Task: estimate the GGA-PBEsol result for La2 O1 S2 in P2$_{1}$/c, No. 14.
Answer: mean interatomic distance between sulfur and its 4 nearest neighbouring atoms 2.927 Å

Q: What does GGA-PBE give for WC-type NbN?
A: The density of states within about 0.2 eV of the Fermi energy is 0.116 states/eV per atom.

Task: estimate the optB88-vdW result for arsenic on the selenium site (site 5 of 5) in Pt4 S1 Se7 in Pm, No. 6 (7.14% As).
Answer: density of states within about 0.4 eV of the Fermi energy 0.220 states/eV per atom

Task: estimate the GGA-PBE result for carbon on the nitrogen site (site 3 of 5) in Al2 B2 Ga1 N5 in R3m, No. 160 (6.67% C) (remark: doubtful).
Answer: calculated widest DOS gap near the Fermi level E$_{F}$ 2.418 eV

Q: What does DFT-LDA give for a 2D sheet of Sb1 Sc1 Se2 Te1 in R3m, No. 160 (1 layer) (remark: doubtful: it includes the strain energy of another functional's geometry)?
A: The formation energy per atom is -0.75 eV per atom.

Task: estimate the GGA-PBE result for bismuth on the tantalum site in Hf1 N7 Nb4 Ta2 in C2/m, No. 12 (1 in 6).
Answer: density of states within about 0.4 eV of the Fermi energy 0.345 states/eV per atom

Q: What does GGA-PBEsol give for the (10-10) surface of α-AgGaO2 in R-3m (4.3 Å film)?
A: The mean nearest-neighbour distance is 1.967 Å, the separation of the film's two opposite outermost atomic planes is 3.454 Å and the shortest interatomic distance is 1.889 Å.

Task: estimate the optB88-vdW result for a neutral vacancy on the platinum sublattice in L11 PtCu (32-atom cell).
Answer: density of states within about 0.4 eV of the Fermi energy 0.545 states/eV per atom

Q: What does GGA-PBE give for a (11$\bar{2}$0) slab of Bi1 La2 Sb1 in R$\bar{3}$m, No. 166 (4.6 Å film)?
A: The E$_{vac}$ − E$_{VBM}$ is 3.87 eV.

Q: What does PBE+D3(BJ) give for Li2 O1 S1 in P6$_{3}$mc, No. 186?
A: The atomic volume is 11.9 A^3/atom.

Q: What does PET-OMat-S (machine-learned potential) give for HfZr2Ti5N4 in Amm2?
A: The Hill-averaged shear modulus G$_{H}$ is 103.2 GPa, the modulus of elasticity (Hill average) is 261.2 GPa, the Γ-point frequency of the computational cell's topmost phonon branch is 578.5 1/cm and the mixing enthalpy with respect to Amm2 Zr$_{3}$Ti$_{5}$N$_{4}$ and Amm2 Hf$_{3}$Ti$_{5}$N$_{4}$ is 1.753 meV per atom.

Task: estimate the SevenNet-l3i5 (machine-learned potential) result for phosphorus on the silicon site (site 1 of 3) in Ge1 Si7 in R3, No. 146 (under -1.5% of biaxial strain in the (0001) plane ({111} on the underlying cubic axes), 1 in 28).
Answer: energy of substitution -0.45 eV

Q: What does DFT-LDA give for a sheet of Sn3S5Se in Cm (1 layer)?
A: The calculated E$_{g}$^dir is 1.024 eV.

Task: estimate the GGA-PBE result for vanadium on the titanium site in N3 Ti2 Zr1 in I4/mmm, No. 139 (1 in 10).
Answer: density of states within about 0.4 eV of the Fermi energy 0.425 states/eV per atom, spin polarisation of the electronic states near the Fermi level 0.97 %, total spin magnetic moment of the cell 0.728 μ_B and highest spin magnetic moment among all atomic sites 0.697 μ_B

Task: estimate the DFT-LDA result for C3 Ge2 Si4 Sn3 in Cm, No. 8 (remark: doubtful: it includes the strain energy of another functional's geometry).
Answer: formation energy per atom 0.47 eV per atom

Q: What does GGA-PBEsol give for a neutral vacancy on the silicon sublattice in Ge1 O4 Si1 in P2$_{1}$/c, No. 14 (36-atom cell, from the pure elements)?
A: The formation energy is 14.68 eV.

Q: What does DFT-LDA give for a (100) slab of Al4 As5 Ga1 in Imm2, No. 44 (8.0 Å film)?
A: The conduction band minimum below the vacuum level is 4.42 eV.

Task: estimate the GGA-PBE result for a (010) slab of Ge1 O4 Sn1 in Cmmm, No. 65 (13.1 Å film).
Answer: conduction band minimum below the vacuum level 6.41 eV

Task: estimate the rigid-ion Morse (force field) result for a (10$\bar{1}$0) slab of Mg1 Ni2 O3 in P$\bar{3}$m1, No. 164 (10.3 Å film).
Answer: surface energy 2.92 J/m^2

Q: What does HSE06@PBE give for a neutral Hg vacancy in hexagonal HgO in P3121 (24-atom cell)?
A: The calculated HOMO-LUMO gap is 0.834 eV.

Task: estimate the r²SCAN result for a (11$\bar{2}$0) slab of Ba1 Ga4 Sn1 in P3m1, No. 156 (7.1 Å film) (remark: doubtful: it includes the strain energy of another functional's geometry).
Answer: surface energy 0.43 J/m^2

Q: What does rev-vdW-DF2 give for an indium substitutional (site 1 of 2) in 4H-Ge (1 in 32) (remark: doubtful: it includes the strain energy of another functional's geometry)?
A: The energy of substitution is 0.62 eV.

Q: What does GGA-PBE give for a (11$\bar{2}$0) slab of Al1 O3 Y1 in R$\bar{3}$c, No. 167 (8.0 Å film)?
A: The mean nearest-neighbour distance is 1.945 Å, the separation of the film's two opposite outermost atomic planes is 7.201 Å and the shortest interatomic distance is 1.836 Å.

Task: estimate the r²SCAN result for a (110) slab of rock-salt KCl in Fm$\bar{3}$m, No. 225 (6.6 Å film).
Answer: conduction band minimum below the vacuum level 1.01 eV
Experiment gives KCl (Fm-3m) an electron affinity of 0.38 eV (single crystal, additively coloured crystal with K colloids, 300-450 C, assuming metal work function 2.2 eV, electronic conductivity temperature dependence).